K2As4O7 [#5] was studied in DFT-PBEsol, where its energy of formation equals -1.42 eV per atom.